1. tetragonal TiGe$_2$O$_6$ (space group P4$_2$/mnm, No. 136), temperature: 300, grain: 20, mass of: Ge, mass: 47.9: Boltzmann equation in the hybrid HSE06, with Ge's mass set to 47.9 direction-averaged lattice thermal conductivity κ$_{lat}$ at 300 K from the HSE06 phonon BTE with one element's atomic mass altered 19.43 W m⁻¹ K⁻¹, lattice thermal conductivity along the most conductive direction at 300 K from the Boltzmann transport equation (HSE06, atomic mass of one element changed) 23.73 W m⁻¹ K⁻¹, phonon thermal conductivity κ$_{ph}$ in the lowest-κ direction at 300 K, from the Boltzmann equation with the HSE06 hybrid functional and a modified mass for one element 17.28 W m⁻¹ K⁻¹, κ$_L$,max/κ$_L$,min at 300 K (HSE06 phonon BTE, mass of one element altered) 1.37, average isotopically pure lattice thermal conductivity at 300 K (BTE, HSE06, atomic mass of one element changed) 19.87 W m⁻¹ K⁻¹, average fractional linewidth Γ/ω at T = 300 K from the HSE06 phonon BTE with a fictitious mass for one atomic species 1.57 %
2. cubic ordered ZnSe$_{0.25}$S$_{0.75}$ (space group P-43m, No. 215), temperature: 300, mass of: Se, mass: 32.1: Boltzmann equation in the hybrid HSE06, with Se's mass set to 32.1 direction-averaged lattice thermal conductivity κ$_{lat}$ at 300 K from the HSE06 phonon BTE with one element's atomic mass altered 30.17 W m⁻¹ K⁻¹, lattice thermal conductivity along the most conductive direction at 300 K from the Boltzmann transport equation (HSE06, atomic mass of one element changed) 30.17 W m⁻¹ K⁻¹, phonon thermal conductivity κ$_{ph}$ in the lowest-κ direction at 300 K, from the Boltzmann equation with the HSE06 hybrid functional and a modified mass for one element 30.17 W m⁻¹ K⁻¹, κ$_L$,max/κ$_L$,min at 300 K (HSE06 phonon BTE, mass of one element altered) 1.00, average isotopically pure lattice thermal conductivity at 300 K (BTE, HSE06, atomic mass of one element changed) 32.55 W m⁻¹ K⁻¹, average fractional linewidth Γ/ω at T = 300 K from the HSE06 phonon BTE with a fictitious mass for one atomic species 1.95 %
3. cristobalite-type BPO$_4$ (space group I-4, No. 82), temperature: 300, mass of: P, mass: 74.9: Boltzmann equation in the hybrid HSE06, with P's mass set to 74.9 direction-averaged lattice thermal conductivity κ$_{lat}$ at 300 K from the HSE06 phonon BTE with one element's atomic mass altered 48.49 W m⁻¹ K⁻¹, lattice thermal conductivity along the most conductive direction at 300 K from the Boltzmann transport equation (HSE06, atomic mass of one element changed) 53.21 W m⁻¹ K⁻¹, phonon thermal conductivity κ$_{ph}$ in the lowest-κ direction at 300 K, from the Boltzmann equation with the HSE06 hybrid functional and a modified mass for one element 39.03 W m⁻¹ K⁻¹, κ$_L$,max/κ$_L$,min at 300 K (HSE06 phonon BTE, mass of one element altered) 1.36, average isotopically pure lattice thermal conductivity at 300 K (BTE, HSE06, atomic mass of one element changed) 48.62 W m⁻¹ K⁻¹, average fractional linewidth Γ/ω at T = 300 K from the HSE06 phonon BTE with a fictitious mass for one atomic species 0.72 %
4. orthorhombic ZnAl$_2$GeN$_4$ (space group Pmn2$_1$, No. 31), temperature: 300, mass of: Al, mass: 69.7: Boltzmann equation in the hybrid HSE06, with Al's mass set to 69.7 direction-averaged lattice thermal conductivity κ$_{lat}$ at 300 K from the HSE06 phonon BTE with one element's atomic mass altered 94.75 W m⁻¹ K⁻¹, lattice thermal conductivity along the most conductive direction at 300 K from the Boltzmann transport equation (HSE06, atomic mass of one element changed) 100.36 W m⁻¹ K⁻¹, phonon thermal conductivity κ$_{ph}$ in the lowest-κ direction at 300 K, from the Boltzmann equation with the HSE06 hybrid functional and a modified mass for one element 91.65 W m⁻¹ K⁻¹, κ$_L$,max/κ$_L$,min at 300 K (HSE06 phonon BTE, mass of one element altered) 1.09, average isotopically pure lattice thermal conductivity at 300 K (BTE, HSE06, atomic mass of one element changed) 101.84 W m⁻¹ K⁻¹, average fractional linewidth Γ/ω at T = 300 K from the HSE06 phonon BTE with a fictitious mass for one atomic species 0.43 %
5. delafossite CuRhO$_2$ (space group R-3m, No. 166), temperature: 300, mass of: O, mass: 64.0: Boltzmann equation in the hybrid HSE06, with O's mass set to 64 direction-averaged lattice thermal conductivity κ$_{lat}$ at 300 K from the HSE06 phonon BTE with one element's atomic mass altered 52.58 W m⁻¹ K⁻¹, lattice thermal conductivity along the most conductive direction at 300 K from the Boltzmann transport equation (HSE06, atomic mass of one element changed) 55.23 W m⁻¹ K⁻¹, phonon thermal conductivity κ$_{ph}$ in the lowest-κ direction at 300 K, from the Boltzmann equation with the HSE06 hybrid functional and a modified mass for one element 47.30 W m⁻¹ K⁻¹, κ$_L$,max/κ$_L$,min at 300 K (HSE06 phonon BTE, mass of one element altered) 1.17, average isotopically pure lattice thermal conductivity at 300 K (BTE, HSE06, atomic mass of one element changed) 53.53 W m⁻¹ K⁻¹, average fractional linewidth Γ/ω at T = 300 K from the HSE06 phonon BTE with a fictitious mass for one atomic species 0.40 %
6. zinc-blende BeS (space group F-43m), temperature: 300, mass of: S, mass: 79.0: Boltzmann equation in the hybrid HSE06, with S's mass set to 79 direction-averaged lattice thermal conductivity κ$_{lat}$ at 300 K from the HSE06 phonon BTE with one element's atomic mass altered 178.72 W m⁻¹ K⁻¹, lattice thermal conductivity along the most conductive direction at 300 K from the Boltzmann transport equation (HSE06, atomic mass of one element changed) 178.72 W m⁻¹ K⁻¹, phonon thermal conductivity κ$_{ph}$ in the lowest-κ direction at 300 K, from the Boltzmann equation with the HSE06 hybrid functional and a modified mass for one element 178.72 W m⁻¹ K⁻¹, κ$_L$,max/κ$_L$,min at 300 K (HSE06 phonon BTE, mass of one element altered) 1.00, average isotopically pure lattice thermal conductivity at 300 K (BTE, HSE06, atomic mass of one element changed) 308.27 W m⁻¹ K⁻¹, average fractional linewidth Γ/ω at T = 300 K from the HSE06 phonon BTE with a fictitious mass for one atomic species 0.19 %
7. orthorhombic ZnAlRhO$_4$ (space group Imma, No. 74), temperature: 300, mass of: Al, mass: 58.9: Boltzmann equation in the hybrid HSE06, with Al's mass set to 58.9 direction-averaged lattice thermal conductivity κ$_{lat}$ at 300 K from the HSE06 phonon BTE with one element's atomic mass altered 40.29 W m⁻¹ K⁻¹, lattice thermal conductivity along the most conductive direction at 300 K from the Boltzmann transport equation (HSE06, atomic mass of one element changed) 43.33 W m⁻¹ K⁻¹, phonon thermal conductivity κ$_{ph}$ in the lowest-κ direction at 300 K, from the Boltzmann equation with the HSE06 hybrid functional and a modified mass for one element 36.13 W m⁻¹ K⁻¹, κ$_L$,max/κ$_L$,min at 300 K (HSE06 phonon BTE, mass of one element altered) 1.20, average isotopically pure lattice thermal conductivity at 300 K (BTE, HSE06, atomic mass of one element changed) 41.22 W m⁻¹ K⁻¹, average fractional linewidth Γ/ω at T = 300 K from the HSE06 phonon BTE with a fictitious mass for one atomic species 0.72 %
8. ZnHfN2 (space group P3m1), temperature: 300, mass of: Zn, mass: 9.0: Boltzmann equation in the hybrid HSE06, with Zn's mass set to 9 direction-averaged lattice thermal conductivity κ$_{lat}$ at 300 K from the HSE06 phonon BTE with one element's atomic mass altered 17.69 W m⁻¹ K⁻¹, lattice thermal conductivity along the most conductive direction at 300 K from the Boltzmann transport equation (HSE06, atomic mass of one element changed) 18.66 W m⁻¹ K⁻¹, phonon thermal conductivity κ$_{ph}$ in the lowest-κ direction at 300 K, from the Boltzmann equation with the HSE06 hybrid functional and a modified mass for one element 15.75 W m⁻¹ K⁻¹, κ$_L$,max/κ$_L$,min at 300 K (HSE06 phonon BTE, mass of one element altered) 1.18, average isotopically pure lattice thermal conductivity at 300 K (BTE, HSE06, atomic mass of one element changed) 17.83 W m⁻¹ K⁻¹, average fractional linewidth Γ/ω at T = 300 K from the HSE06 phonon BTE with a fictitious mass for one atomic species 2.26 %